Calculated properties

PET-OMat-S (machine-learned potential) predicts that Mg$_{2}$Ac$_{4}$Ni$_{2}$O$_{11}$N (space group Pm) (two solute atoms far from each other) has an interaction energy of the pair (negative for attraction) of 0.030 eV.